## wurtzite AlP in P63mc
rev-vdW-DF2 results
mh* (harmonic average over directions): 0.432 mₑ
Voigt–Reuss–Hill shear modulus: 46.66 GPa
E_VRH: 118.0 GPa
elastic constant C11: 152.2 GPa
elastic constant C12: 56.35 GPa

## GeC₂O₆ in C2
GGA-PBE results
mh* (harmonic average over directions): 2.059 mₑ
Voigt–Reuss–Hill shear modulus: 75.22 GPa
E_VRH: 187.0 GPa
Poisson's ratio νH in the Hill approximation: 0.243
vL (polycrystal): 7.605 km/s

## PbSnS₂, two-dimensional crystal, in-plane strain: +0.75%, biaxial
GLLB-SC results
mh* (harmonic average over directions): 0.502 mₑ

## Sc2S2Se in P-3m1
RPBE results
remark: doubtful
mh* (harmonic average over directions): 1.188 mₑ

## VCoSi in F-43m, under biaxial strain of -3% in the (001) plane, other dimensions fixed
r²SCAN results
mh* (harmonic average over directions): 0.653 mₑ

## NaLiS2 in P3m1
PBE+D3(BJ)-ATM results
mh* (harmonic average over directions): 1.435 mₑ

## Y₃AlO₆ in R3
LDA results
remark: doubtful
mh* (harmonic average over directions): 2.117 mₑ

## Ga₅Al₃Se₈ in P3m1, under biaxial strain of +1% in the (0001) plane
r2SCAN+D3(BJ) results
mh* (harmonic average over directions): 0.406 mₑ
energy difference ΔE with respect to the unstrained lattice: 1.878 meV/atom
half-trace of the in-plane stress tensor (compression negative): 1.203 GPa

## CsMgBr₃ in P6₃/mmc, fixed CsCdBr₃ cell
r²SCAN results
mh* (harmonic average over directions): 1.627 mₑ

## Sc₂In₂Al₃N₇ in R3m, under biaxial strain of -3% in the (0001) plane, other dimensions fixed
r²SCAN results
mh* (harmonic average over directions): 0.629 mₑ
energy difference ΔE with respect to the unstrained lattice: 37.09 meV/atom
half-trace of the in-plane stress tensor (compression negative): -19.83 GPa

## WMo3S8 in P-6m2, +1% biaxial strain in the (0001) plane
PBE+D3(BJ) results
mh* (harmonic average over directions): 0.674 mₑ
energy difference ΔE with respect to the unstrained lattice: 2.850 meV/atom
half-trace of the in-plane stress tensor (compression negative): 2.786 GPa

## CaSnO₃ in R-3
GGA-PBE results
remark: doubtful
mh* (harmonic average over directions): 2.237 mₑ

## barium monoferrite (BaFe2S4) in I4/m, +0.8% biaxial strain in the (001) plane
r2SCAN+rVV10 results
mh* (harmonic average over directions): 1.741 mₑ
maximum local spin moment: 3.249 μ_B

## LiNbO₂ in P6₃/mmc
r²SCAN results
mh* (harmonic average over directions): 0.660 mₑ

## PbSnCl₄ in C2/m
rev-vdW-DF2 results
remark: doubtful
mh* (harmonic average over directions): 3.308 mₑ

## A-type La₂O₃, under biaxial strain of -1% in the (0001) plane
WC results
remark: doubtful
mh* (harmonic average over directions): 1.643 mₑ

## Ba₂YTaF₁₂ in C222, uniaxial strain ∥ [010]: +1%
AM05 results
remark: doubtful
mh* (harmonic average over directions): 5.665 mₑ

## MgGeTi₂O₆ in R3
TPSS results
mh* (harmonic average over directions): 6.088 mₑ

## InGa₂AlO₆ in R3, +1% uniaxial deformation along [1-100], cell otherwise fixed
GGA-PBEsol results
remark: doubtful
mh* (harmonic average over directions): 1.603 mₑ

## AlBNAs in P-6m2, under biaxial strain of +1% in the (0001) plane, other dimensions fixed
SCAN results
mh* (harmonic average over directions): 1.018 mₑ

## YIn₄N₅ in I4/m, under biaxial strain of -1.5% in the (001) plane
mBJ results
mh* (harmonic average over directions): 0.800 mₑ

## MnNiP₂S₆ in C2
GGA-PBE results
mh* (harmonic average over directions): 0.752 mₑ
maximum local spin moment: 4.006 μ_B

## RbKCuBr4 in I-4m2
r²SCAN results
remark: doubtful
mh* (harmonic average over directions): 1.568 mₑ

## Ga₄P₃As in Amm2
GGA-PBEsol results
mh* (harmonic average over directions): 0.153 mₑ